According to HSE06 hybrid DFT, ordered CuAl0.5Ga0.5SeTe [C2, #5] has a VRH shear modulus G of 26.86 GPa, an aggregate Young's modulus Y (VRH) of 67.27 GPa, a ΔH_mix relative to CuAlSeTe (I212121) and CuGaSeTe (I212121) of 1.754 meV per atom, a Poisson's ratio (Voigt–Reuss–Hill average) of 0.252, a longitudinal sound velocity v_l (polycrystalline) of 3.928 km s⁻¹ and a transverse elastic wave velocity in the polycrystal of 2.261 km s⁻¹.
According to PET-OMat-S (machine-learned potential), ordered Hf1.5Zr0.5BiAs [P3m1, #156] has a VRH shear modulus G of 49.26 GPa, an aggregate Young's modulus Y (VRH) of 127.5 GPa, an elastic constant C11 of 142.7 GPa, an elastic constant C12 of 77.78 GPa, an elastic constant C13 of 80.72 GPa and an elastic constant C33 of 166.6 GPa.
According to PET-OMAD-S (machine-learned potential), ordered Sc2PSe0.75S0.25 [Fmm2, #42] has a VRH shear modulus G of 60.52 GPa, an aggregate Young's modulus Y (VRH) of 147.2 GPa, a highest zone-center phonon frequency of the computed cell of 371.1 cm^-1, a ΔH_mix relative to Sc2PSe (Pmmn) and Sc2PS (Pmmn) of 3.495 meV per atom, a Poisson's ratio (Voigt–Reuss–Hill average) of 0.217 and a longitudinal sound velocity v_l (polycrystalline) of 6.304 km s⁻¹.
At the PET-MAD-S 1.6 (machine-learned potential) level, Sc2Pt5Ge [Pbam, #55] shows a VRH shear modulus G of 55.78 GPa, an aggregate Young's modulus Y (VRH) of 150.0 GPa and a Poisson's ratio (Voigt–Reuss–Hill average) of 0.345.
According to PET-MAD-S 1.6 (machine-learned potential), Zr6RuSi2 [P-62m, #189] has a VRH shear modulus G of 43.48 GPa, an aggregate Young's modulus Y (VRH) of 115.5 GPa, an elastic constant C11 of 163.8 GPa, an elastic constant C12 of 75.54 GPa, an elastic constant C13 of 98.57 GPa and an elastic constant C33 of 134.5 GPa.
According to r2SCAN meta-GGA, In6Ga2PtO8 [Fm-3m, #225] has a VRH shear modulus G of 59.51 GPa, an aggregate Young's modulus Y (VRH) of 156.9 GPa, an elastic constant C11 of 262.4 GPa, an elastic constant C12 of 85.30 GPa, an elastic constant C44 of 45.38 GPa and a Poisson's ratio (Voigt–Reuss–Hill average) of 0.319.
At the MACE-MPA-0 (machine-learned potential) level, Rb3CoH6 [Fm-3m, #225] shows a VRH shear modulus G of 12.64 GPa, an aggregate Young's modulus Y (VRH) of 32.51 GPa, an elastic constant C11 of 43.39 GPa, an elastic constant C12 of 16.26 GPa, an elastic constant C44 of 12.06 GPa and a Poisson's ratio (Voigt–Reuss–Hill average) of 0.286.
According to SevenNet-l3i5 (machine-learned potential), CaNi4Sb2 [I4/mcm, #140] has a VRH shear modulus G of 29.88 GPa, an aggregate Young's modulus Y (VRH) of 81.97 GPa, an elastic constant C11 of 138.7 GPa, an elastic constant C12 of 79.96 GPa, an elastic constant C13 of 81.16 GPa and an elastic constant C33 of 215.3 GPa.